First-principles data

α-Al2O3 (space group R-3c), Rh on Al's site, net spin 1 μB at charge -3 and 0 μB at charge -4 | DD-r2SCAN (remark: one charge is never the lowest (negative U); an unsure charge correction) | generalized coordinate change ΔQ, charge states -3/-4: 5.02 amu^½ Å | maximum displacement of any atom between the q = -3 and q = -4 geometries: 0.43 Å
β-Si₃N₄ (space group P6₃/m), carbon-hydrogen pair (C_Si–Hᵢ), net spin 0 μB at charge +1 and 1 μB at charge 0 | DFT-HSE06 (remark: one charge is never the lowest (negative U)) | generalized coordinate change ΔQ, charge states +1/0: 1.38 amu^½ Å | maximum displacement of any atom between the q = +1 and q = 0 geometries: 0.86 Å
diamond cubic Si (space group Fd-3m), B on Si's site next to Zn on Si's site, net spin 1 μB at charge 0 and 0 μB at charge -1 | HISS (remark: the spin is unsure) | generalized coordinate change ΔQ, charge states 0/-1: 1.38 amu^½ Å | maximum displacement of any atom between the q = 0 and q = -1 geometries: 0.10 Å
Si₂N₂O (space group Cmc2₁), missing oxygen atom, net spin 0 μB at charge 0 and 1 μB at charge -1 | HISS | generalized coordinate change ΔQ, charge states 0/-1: 1.49 amu^½ Å | maximum displacement of any atom between the q = 0 and q = -1 geometries: 0.18 Å
CuAu-I ordered In₀.₅Ga₀.₅As, technetium-on-gallium substitution, net spin 1 μB at charge +1 and 0 μB at charge 0 | DFT-r2SCAN | generalized coordinate change ΔQ, charge states +1/0: 1.08 amu^½ Å | maximum displacement of any atom between the q = +1 and q = 0 geometries: 0.03 Å
O vacancy in the interfacial region of orthorhombic Hf₀.₅Zr₀.₅O₂(100) on amorphous SiO₂, 5.7 Å into the orthorhombic Hf0.5Zr0.5O2 from interface 2, at a site bonded to 2 Hf + 1 Zr | DFT-HSE06 (remark: one site in one model; the defect moves or rebonds away from this site; this method missed its lab check; includes rebonding) | offset ΔQ of the potential energy minima in the configuration coordinate diagram, +2/0: 13.6 amu^½ Å
monoclinic HfO2 (space group P21/c), interstitial Cu, net spin 0 μB at charge +3 and 1 μB at charge +2 | HISS | generalized coordinate change ΔQ, charge states +3/+2: 1.97 amu^½ Å | maximum displacement of any atom between the q = +3 and q = +2 geometries: 0.11 Å
4H-SiC (space group P6₃mc), nitrogen-hydrogen pair (N_C–Hᵢ), on the quasi-cubic site of C, net spin 0 μB at charge +2 and 1 μB at charge +1 | DD-r2SCAN (remark: it has rearranged away from the named sites; one charge is never the lowest (negative U); the pair isn't bound at some charges) | generalized coordinate change ΔQ, charge states +2/+1: 1.74 amu^½ Å | maximum displacement of any atom between the q = +2 and q = +1 geometries: 1.23 Å
m-ZrO₂, molybdenum-on-zirconium substitution, net spin 1 μB at charge +1 and 2 μB at charge 0 | DFT-HSE06 | generalized coordinate change ΔQ, charge states +1/0: 1.76 amu^½ Å | maximum displacement of any atom between the q = +1 and q = 0 geometries: 0.12 Å
α-quartz SiO2 (space group P3221), interstitial O, net spin 1 μB at charge +1 and 0 μB at charge 0, in a metastable form at charge +1 | HISS | generalized coordinate change ΔQ, charge states +1/0: 2.92 amu^½ Å | maximum displacement of any atom between the q = +1 and q = 0 geometries: 0.35 Å
monoclinic Ga₂O₃, vacancy-hydrogen pair (v_O–Hᵢ), on the O site with 4 Ga neighbours at a mean 2.01 Å, net spin 0 μB at charge +3 and 1 μB at charge +2, in a metastable form at charge +2 | DD-r2SCAN (remark: one charge is never the lowest (negative U); the pair isn't bound at some charges) | generalized coordinate change ΔQ, charge states +3/+2: 3.55 amu^½ Å | maximum displacement of any atom between the q = +3 and q = +2 geometries: 0.43 Å
rock-salt MgO, phosphorus-on-oxygen substitution, net spin 1 μB at charge 0 and 0 μB at charge -1 | HISS | generalized coordinate change ΔQ, charge states 0/-1: 1.33 amu^½ Å | maximum displacement of any atom between the q = 0 and q = -1 geometries: 0.08 Å